First-principles data

We ran r²SCAN+rVV10 on Si-doped t-ZrO2 (P42/nmc, 6.25% Si on cation sites) (clamped to the polar phase's (111) plane at +1% biaxial strain, in its own lowest orientation, one quasi-random Zr30Si2O64 cell) (remark: the tetragonal cell is distorted, and is tetragonal only on average) and found that its mean qB(Si) is 3.30 e, its mean qB(Zr) is 2.70 e and its mean qB(O) is -1.37 e.